DFT results

With r2SCAN molecular dynamics, we obtain for the recoil ejection of AlF2 from the surface of aluminum (110) (clean starting surface, added fluorine coverage 4.4 nm⁻²) (AlF<sub>2</sub> with 2 Al-F bonds to the surface given a translational kick straight out along the normal, its Al starting 1.43 Å under the highest atom, in a 0.90 nm² cell at 0 K) (remark: not checked against measurements) an estimated asymptotic outward kinetic energy of AlF<sub>2</sub> for an initial recoil energy of 9.124 eV of 1.19 eV and an estimated asymptotic outward kinetic energy of AlF<sub>2</sub> for an initial recoil energy of 10.2 eV of 3.36 eV.